Simulation summary

PBEsol predicts that a neutral Zr monovacancy (VZr) (site 1 of 3) in Zr5CN4 (#71) (30-atom cell, chemical potentials of the pure elements) has a formation energy of 3.73 eV.
optB88-vdW predicts that a film with its surfaces parallel to the (10-11) planes of Au3SnBi3 (slab thickness of about 14 Å, indexed in the ordered cell, Bi atoms nearest the surface replaced with Pb) has a work function of 3.84 eV.
HISS gives the (001) surface plane of lacunar spinel V4GaSe8 (#216) (15.1 Å slab) a largest spin moment on one atom of 2.048 μB.
HSE06 gives a Zr-for-Pd substitution (ZrPd) in CsCl-type PdAl (1-in-16 replacement) a density of states within about 0.4 eV of the Fermi level of 0.328 states/eV per atom.